| formula | system | method | remark | result |
|---|---|---|---|---|
| single manganese adatom at an A-type step, with its square microfacet, on Ir(111) | - | RPBE | the same calculation in r2SCAN+rVV10 missed its lab check on metal adatoms | E_ads at the step foot (vs. free atom, negative = bound) -4.294 eV |
| monolayer MoS2 on a polar monolayer of CuBiP2S6 | 2×2 on 1×1 cells, the polar layer strained to fit, the polar layer's dipole away from MoS2, which lies on its side without the Cu | rev-vdW-DF2 | not checked against measurements; this method probably binds layers somewhat too strongly | layer-layer binding energy 16.94 meV/Å^2 |
| amorphous oxide of In and Ga in the atomic ratio 1:1 | O atom (bonded to 4 Ga; to 3 Ga without the defect; 2.28 Å from the defect) at an O vacancy holding two H (charge +2; as one H on metal and a hydroxyl; the missing O was bonded to 3 Ga; nearest metals Ga at 1.9 Å, Ga at 2.0 Å, Ga at 2.4 Å, In at 3.3 Å and Ga at 3.3 Å) | LAK on r2SCAN geometries | such values missed their lab check; a learned potential made the glass | ¹⁷O quadrupolar coupling constant C_Q 2.62 MHz |
| gaseous C2H3 | name: vinyl radical | binary-encounter-Bethe (BEB) theory on Hartree-Fock orbitals with an ωB97M-V threshold | not checked against measurements | electron-impact total ionization cross section (TICS) at 10 eV 0.0420 Å²; electron-impact total ionization cross section (TICS) at 12 eV 0.311 Å²; electron-impact total ionization cross section (TICS) at 15 eV 0.856 Å²; electron-impact total ionization cross section (TICS) at 20 eV 1.83 Å² |